Crystal & Symmetry & System & Theory & Remark & Result \\
\hline
baddeleyite-type hafnium(IV) oxide & - & complex of Ti on the Hf site and an O-site vacancy (Ti$_{\mathrm{Hf}}$–V$_{\mathrm{O}}$), oxygen site having 3 hafnium neighbours, mean distance 2.08 Å, excess of spin-up over spin-down worth 0 μB at charge +2 and 1 μB at charge +1 & HSE06 hybrid DFT & the host also self-traps holes; such energies were too low in their lab check & vertical emission energy if radiative (hole capture at charge +1) 2.05 eV; vertical photoionization energy (hole release from charge +2) 4.13 eV \\
hexagonal La2O3 & P-3m1 & Cr on La's site, net spin 4 μB at charge -1 and 5 μB at charge -2, in a metastable form at charge -1 & HISS & one charge is never the lowest (negative U); the spin is unsure; the host also self-traps holes; such values missed their lab check & vertical emission energy if radiative (hole capture at charge -2) 3.44 eV \\